crystal & symmetry & theory & result \\
\hline
BMg₃N₃ & #176 & r²SCAN & electrons per atom (filled shells, B 2p) 1.3; band centre from the valence band top (filled shells, B 2p) -4.21 eV; electrons per atom (filled shells, N 2p) 4.7; band centre from the valence band top (filled shells, N 2p) -2.35 eV \\
CuNi₆Ta & #187 & r²SCAN & states at the Fermi level per eV per atom of its element (Ta 5d) 0.17; states at the Fermi level per eV per atom of its element (Ni 3d) 0.73; states at the Fermi level per eV per atom of its element (Cu 3d) 0.20 \\
BC₇Cu₈O₄₀Sr₁₆ & #1 & r²SCAN & mean Bader charge (Sr) 1.63 e; mean Bader charge (Cu) 1.10 e; mean Bader charge (B) 2.40 e; mean Bader charge (C) 2.36 e; mean Bader charge (O) -1.35 e \\
CuHgKS₂ & #13 & r2SCAN+rVV10 & nearest neighbours (Cu–S) 2.12 Å; nearest neighbours (Hg–S) 2.62 Å; nearest neighbours (K–S) 3.18 Å \\
AsCaOSc & #51 & r²SCAN & field gradient Vzz (O) -0.079 ×10²¹ V/m²; field gradient's asymmetry (O) 0.14; quadrupole coupling size (O) 0.049 MHz; highest NQR line (O) 0.015 MHz \\
GaPtV₂ & #123 & r²SCAN & calculated band gap 0.00 eV \\
CGe₂NTi₄ & #164 & r²SCAN & permittivity at 633 nm (ε1) 3.2; permittivity at 633 nm (ε2) 19 \\
LiPS₂Se & #12 & r²SCAN & field gradient Vzz (Li) 0.153 ×10²¹ V/m²; field gradient's asymmetry (Li) 0.18; quadrupole coupling size (Li) 0.148 MHz; highest NQR line (Li) 0.074 MHz; field gradient Vzz (P) -3.70 ×10²¹ V/m²; field gradient's asymmetry (P) 0.66 \\
CuInS₄Si & #82 & r²SCAN & mean Bader charge (Cu) 0.55 e; mean Bader charge (In) 1.35 e; mean Bader charge (Si) 2.67 e; mean Bader charge (S) -1.14 e \\
CrMn₂O₄ & #15 & HSE06 & calculated band gap 2.62 eV \\
Ce8MnS17 & C2/m & r²SCAN & resistivity times mean free path along worst axis 853 ×10⁻¹⁶ Ω m²; spin polarisation of current 100 % \\
Au₄Ca₃Mg₂ & #12 & r²SCAN & calculated band gap 0.00 eV \\
Cu₂GaZn₂ & #12 & r²SCAN & electrons per atom (filled shells, Ga 4p) 3.3; band centre from the Fermi level (filled shells, Ga 4p) -4.26 eV \\
Al₄CdPd₅ & #123 & r²SCAN & resistivity times mean free path along worst axis 11.4 ×10⁻¹⁶ Ω m² \\
RhPtZn & Pm & r²SCAN & volume 14.1 Å³ per atom \\
Ag₆Ba₂Ga₃ & #189 & r²SCAN & elastic constant (C11) 69.8 GPa; elastic constant (C12) 44.7 GPa; elastic constant (C13) 38.7 GPa; elastic constant (C33) 72.1 GPa; elastic constant (C44) 8.1 GPa \\
Sr7YbIr2O12 & R32 & HSE06 & sizes of the largest moments within atomic spheres (Yb) 0.97 μB; sizes of the largest moments within atomic spheres (Ir) 0.25 μB \\
SrNi2Ir & Pmmn & r²SCAN & states at the Fermi level 0.60 per eV per atom \\
LaZnGa2 & Cmcm & r²SCAN & reflectance (450 nm) 59 %; reflectance (550 nm) 63 %; reflectance (633 nm) 62 %; reflectance (650 nm) 61 % \\
Ba₂Ca₂Mg₃ & #65 & r²SCAN & energy of formation 0.01 eV per atom \\
Sr2EuAsCl3 & P4/mmm & r2SCAN+rVV10 & energy above hull 36 meV/atom; cohesive energy 4.26 eV/atom; density 3.88 g/cm³ \\
CeSiBO5 & P31 & HSE06 & calculated least direct gap 4.69 eV \\
Sc2SbSe & P-6m2 & r²SCAN & states at the Fermi level per eV per atom of its element (Sc 3d) 0.79; states at the Fermi level per eV per atom of its element (Sb 5s) 0.001; states at the Fermi level per eV per atom of its element (Sb 5p) 0.082; states at the Fermi level per eV per atom of its element (Se 4p) 0.040 \\
CuMo₂O₈Y & #1 & r2SCAN shifted to the HSE06 gap & refractive index at long wavelengths 2.47; electronic permittivity 6.12; refractive index at 589 nm 2.95; birefringence at long wavelengths 0.522; birefringence at 589 nm 1.002; onset of direct absorption at 1 per μm 2.00 eV \\